MnFe3B4 (Pmm2) was studied in DFT (PBEsol), where its electronic mean free path λ at room temperature weighted by contribution to the current equals 5.5 nm and its conductivity spin polarization (σ$_{maj}$ − σ$_{min}$)/(σ$_{maj}$ + σ$_{min}$) equals 42 %.
Within DFT (PBEsol), tetragonal Ni$_3$Cu (No. 123) is found to have an electronic mean free path λ at room temperature weighted by contribution to the current of 17 nm and a magnitude of the current spin polarization of 0.0 %.
Within DFT (PBEsol), orthorhombic Mn$_3$Ir$_5$ (No. 65) is found to have an electronic mean free path λ at room temperature weighted by contribution to the current of 8.1 nm and a conductivity spin polarization (σ$_{maj}$ − σ$_{min}$)/(σ$_{maj}$ + σ$_{min}$) of -14 %.
Within DFT (PBEsol), τ-boride Co$_{20}$Al$_3$B$_6$ is found to have an electronic mean free path λ at room temperature weighted by contribution to the current of 7.0 nm and a conductivity spin polarization (σ$_{maj}$ − σ$_{min}$)/(σ$_{maj}$ + σ$_{min}$) of 63 %.